With r²SCAN, we obtain for a dilute Fe solute in WMo in Cmmm a solution energy of Fe of 0.68 eV, a dissolution energy of iron at saturation of 0.68 eV, a volume change per Fe solute atom of -2.8 Å^3 and an E$_{bind}$(Fe–vac) of 0.02 eV.